First-principles data

[optB88-vdW//rev-vdW-DF2] Ru(EtCp)(dmpd) adsorbed on Ru(10-15) precovered with 1.2 dmpd per nm², 1.69 nm² cell, dmpd: 2,4-dimethylpentadienyl (remark: the same calculation in rev-vdW-DF2 missed its lab check on clean surfaces): adsorption energy (negative if bound) = -2.13 eV, change in adsorption energy from the clean surface (positive if weaker) = 2.05 eV